First-principles data

formula; space group; theory; result
rhombohedral BaCdBO₃; R3̄m, no. 166; HSE06+D3; "calculated minimum direct band gap 3.60 eV; calculated density 4.87 g/cm^3; E_hull (compound itself excluded from the hull) 99 meV per atom"
tetragonal Li₂AgSn₂; I4₁/amd, no. 141; DFT-PBEsol; resistivity of a square wire of width 8 nm at room temperature 36.6 μΩ cm
ScO; Fm-3m; r2SCAN, from the optical spectrum; plasma frequency ωp of the free electrons 7.74 eV
tetragonal TiSi₃S₈; P4̄, no. 81; vdW-DF-cx; "calculated density 2.43 g/cm^3; E_hull (compound itself excluded from the hull) 101 meV per atom"